platinum palladium silicide PtPdSi2 in Cc, +3% biaxial strain in the (010) plane, other dimensions held by GGA-PBE => ⟨dNN⟩ 2.470 Å, shortest bond length from Si to its first coordination sphere 2.445 Å, maximum distance from Si to its first-shell neighbors 3.003 Å
wurtzite indium phosphide, +4.5% shear strain between [11-20] and [1-100] by GGA-PBE => ⟨dNN⟩ 2.566 Å, shortest bond length from P to its first coordination sphere 2.566 Å, maximum distance from P to its first-shell neighbors 2.592 Å
ZnTe (zinc telluride) in P6_3/mmc, on the lattice of MnTe by GGA-PBE => ⟨dNN⟩ 2.868 Å, mean bond length between the Zn site and its 8 nearest neighbours 2.957 Å
tungsten molybdenum sulfide WMoS4 in Pm, +2.25% biaxial strain in the (001) plane, other dimensions held by PBE+D3(BJ) => ⟨dNN⟩ 2.417 Å, shortest bond length from Mo to its first coordination sphere 2.419 Å, maximum distance from Mo to its first-shell neighbors 2.426 Å
BInN4Sc2 in Cm, on the lattice of InAl2BN4 by GGA-PBEsol => ⟨dNN⟩ 1.760 Å, mean bond length between the Sc site and its 4 nearest neighbours 1.995 Å
calcium lead iodide CaPb3I8, two-dimensional structure, +0.75% biaxial strain in its plane by GGA-PBE => ⟨dNN⟩ 3.219 Å, thickness d from the bottommost to the topmost atom 3.703 Å, shortest bond length from Pb to its first coordination sphere 3.278 Å, maximum distance from Pb to its first-shell neighbors 3.279 Å
indium gallium aluminum antimonide In3GaAl2Sb6 in Cm, +1.6% biaxial strain in the (100) plane, other dimensions held by GGA-PBEsol => ⟨dNN⟩ 2.725 Å, shortest bond length from Ga to its first coordination sphere 2.669 Å, maximum distance from Ga to its first-shell neighbors 2.744 Å
S2TaTe2Ti, two-dimensional structure, on the lattice of HfTaS2Te2 by GGA-PBEsol => ⟨dNN⟩ 2.557 Å, thickness d from the bottommost to the topmost atom 3.708 Å, mean bond length between the Ti site and its 6 nearest neighbours 2.658 Å
BaSrTi2O6 (BST50) in P4mm, +2.4% uniaxial strain along [100], other dimensions held by GGA-PBE => ⟨dNN⟩ 2.084 Å, shortest bond length from O to its first coordination sphere 1.803 Å, maximum distance from O to its first-shell neighbors 2.034 Å
iron nickel boride Fe3NiB2 in Fmm2, +2% biaxial strain in the (001) plane, other dimensions held by LDA => ⟨dNN⟩ 2.118 Å, shortest bond length from Fe to its first coordination sphere 2.131 Å, maximum distance from Fe to its first-shell neighbors 2.666 Å
cadmium mercury zinc sulfide Cd2HgZn3S6 in P3m1, on the lattice of Cd2HgZn3Se6 by GGA-PBEsol => ⟨dNN⟩ 2.502 Å, mean bond length between the S site and its 4 nearest neighbours 2.547 Å
indium scandium nitride InScN2 in P4/mmm, on the lattice of YScN2 by GGA-PBEsol => ⟨dNN⟩ 2.337 Å, mean bond length between the In site and its 6 nearest neighbours 2.341 Å
CCdSeZr in P3m1, on the lattice of MgZrCSe by GGA-PBE => ⟨dNN⟩ 2.219 Å, mean bond length between the Cd site and its 3 nearest neighbours 2.310 Å
CdSiP2 in R3m, on the lattice of PbSiP2 by rev-vdW-DF2 => ⟨dNN⟩ 2.323 Å, mean bond length between the Cd site and its 3 nearest neighbours 2.455 Å
Co4GeSi3 in P2_1, +3.6% uniaxial strain along [010], other dimensions held by r²SCAN => ⟨dNN⟩ 2.301 Å, shortest bond length from Co to its first coordination sphere 2.286 Å, maximum distance from Co to its first-shell neighbors 2.460 Å
SSeZn2 in R-3m, on the lattice of Sn2SSe by GGA-PBE => ⟨dNN⟩ 2.952 Å, mean bond length between the Zn site and its 6 nearest neighbours 2.977 Å
Hg5SeTe4 in I4/mmm, on the lattice of Pb5SeTe4 by r²SCAN => ⟨dNN⟩ 2.870 Å, mean bond length between the Hg site and its 6 nearest neighbours 3.245 Å
Ba2H3Hf2N3 in P-4m2, on the lattice of Ba2Hf2N3F3 by GGA-PBE => ⟨dNN⟩ 2.300 Å, mean bond length between the H site and its 2 nearest neighbours 2.211 Å
scandium gallium nitride ScGaN2 in C2/m, on the lattice of ScInN2 by GGA-PBE => ⟨dNN⟩ 2.211 Å, mean bond length between the Ga site and its 6 nearest neighbours 2.288 Å
SiSn in P6_3mc, +2% uniaxial strain along [1-100], other dimensions held by GGA-PBEsol => ⟨dNN⟩ 2.608 Å, shortest bond length from Sn to its first coordination sphere 2.608 Å, maximum distance from Sn to its first-shell neighbors 2.619 Å
potassium copper selenide K5CuSe3 in P-62m, +1.5% biaxial strain in the (0001) plane, other dimensions held by GGA-PBEsol => ⟨dNN⟩ 2.879 Å, shortest bond length from Se to its first coordination sphere 2.405 Å, maximum distance from Se to its first-shell neighbors 2.405 Å
SSeZr in P-6m2, on the lattice of MoSSe by PBE+D3(BJ) => ⟨dNN⟩ 2.562 Å, mean bond length between the Zr site and its 6 nearest neighbours 2.562 Å
hafnium zirconium oxide Hf3ZrO8 in P-42m, +1% biaxial strain in the (001) plane, other dimensions held by GGA-PBEsol => ⟨dNN⟩ 2.065 Å, maximum distance from O to its first-shell neighbors 2.093 Å
PtNi in R-3m, on the lattice of PtCu by GGA-PBE => ⟨dNN⟩ 2.676 Å, mean bond length between the Ni site and its 12 nearest neighbours 2.706 Å
intermetallic Co3Ag in Imm2, +1.5% shear strain between [001] and [010] by GGA-PBEsol => ⟨dNN⟩ 2.425 Å, shortest bond length from Ag to its first coordination sphere 2.566 Å, maximum distance from Ag to its first-shell neighbors 2.760 Å
indium gallium aluminum oxide InGaAl2O6 in R3, +1.6% biaxial strain in the (0001) plane, other dimensions held by GGA-PBE => ⟨dNN⟩ 1.948 Å, shortest bond length from O to its first coordination sphere 1.909 Å, maximum distance from O to its first-shell neighbors 2.118 Å
tantalum niobium tungsten oxide Ta2NbWO8 in C2/m, +2.4% biaxial strain in the (001) plane, other dimensions held by GGA-PBE => ⟨dNN⟩ 2.056 Å, shortest bond length from Nb to its first coordination sphere 2.080 Å, maximum distance from Nb to its first-shell neighbors 2.135 Å
Pt2STe, two-dimensional structure, -0.5% uniaxial strain along a shortest lattice vector by GGA-PBEsol => ⟨dNN⟩ 2.449 Å, thickness d from the bottommost to the topmost atom 3.881 Å, shortest bond length from Te to its first coordination sphere 2.576 Å, maximum distance from Te to its first-shell neighbors 2.577 Å, in-plane strain perpendicular to the loading direction 0.296 %
barium lead hafnium oxide BaPbHf2O6 in Pmm2 by GGA-PBEsol (remark: doubtful) => ⟨dNN⟩ 2.180 Å, cell length b 8.266 Å, mean bond length between the Hf site and its 6 nearest neighbours 2.074 Å
anti-CdI2-type ditungsten carbide, +1.6% biaxial strain in the (0001) plane, other dimensions held by GGA-PBEsol => ⟨dNN⟩ 2.130 Å, shortest bond length from W to its first coordination sphere 2.130 Å, maximum distance from W to its first-shell neighbors 2.130 Å
rubidium tantalum niobium sulfide Rb2TaNbS6 in Fm-3m, on the lattice of K2TaNbS6 by GGA-PBE => ⟨dNN⟩ 2.633 Å, mean bond length between the Rb site and its 12 nearest neighbours 3.442 Å
C14 Fe2Hf, on the lattice of TiFe2 by GGA-PBE => ⟨dNN⟩ 2.513 Å, mean bond length between the Hf site and its 16 nearest neighbours 2.830 Å